First-principles data

crystal	space group	system	method	remark	result
Ru2Al3	I4/mmm	dissolved Ta, rich limits set by the pure elements or spontaneous vacancies, ignoring other compounds	PBEsol on r2SCAN geometries	the same calculation in r2SCAN missed its lab check; this route is in doubt	equilibrium activation energy for diffusion by the Ru vacancy mechanism, relative to its most stable site (Ru-rich limit) 8.53 eV; equilibrium activation energy Q for diffusion via Al vacancies in the Ru-rich limit, measured from its lowest-energy site 3.37 eV; equilibrium activation energy Q for diffusion via Ru vacancies in the Al-rich limit, measured from its lowest-energy site 4.05 eV; equilibrium activation energy for diffusion by the Al vacancy mechanism, relative to its most stable site (Al-rich limit) 4.49 eV
ruthenium monosilicide (RuSi)	Pm-3m	Nb solute, element-rich limits at μ_i = μ_i(pure element) or where a vacancy formation energy reaches zero, other compounds neglected	RPBE on r2SCAN geometries	the same calculation in r2SCAN missed its lab check; may not be converged with the cell's size; this route is in doubt	equilibrium activation energy for diffusion by the Ru vacancy mechanism, relative to its most stable site (Ru-rich limit) 4.22 eV; equilibrium activation energy Q for diffusion via Si vacancies in the Ru-rich limit, measured from its lowest-energy site 3.39 eV; equilibrium activation energy Q for diffusion via Ru vacancies in the Si-rich limit, measured from its lowest-energy site 3.74 eV; equilibrium activation energy for diffusion by the Si vacancy mechanism, relative to its most stable site (Si-rich limit) 4.79 eV
RuTi	Pm-3m	Nb solute, element-rich limits at μ_i = μ_i(pure element) or where a vacancy formation energy reaches zero, other compounds neglected	r²SCAN	this method missed its lab check; this route is in doubt	equilibrium activation energy for diffusion by the Ru vacancy mechanism, relative to its most stable site (Ru-rich limit) 9.65 eV; equilibrium activation energy Q for diffusion via Ru vacancies in the Ti-rich limit, measured from its lowest-energy site 5.35 eV
ruthenium aluminide (RuAl)	Pm-3m	Ca solute, element-rich limits at μ_i = μ_i(pure element) or where a vacancy formation energy reaches zero, other compounds neglected	PBEsol on r2SCAN geometries	the same calculation in r2SCAN missed its lab check; this route is in doubt	equilibrium activation energy for diffusion by the Ru vacancy mechanism, relative to its most stable site (Ru-rich limit) 3.84 eV; equilibrium activation energy Q for diffusion via Al vacancies in the Ru-rich limit, measured from its lowest-energy site 5.57 eV; equilibrium activation energy Q for diffusion via Ru vacancies in the Al-rich limit, measured from its lowest-energy site 2.48 eV; equilibrium activation energy for diffusion by the Al vacancy mechanism, relative to its most stable site (Al-rich limit) 9.23 eV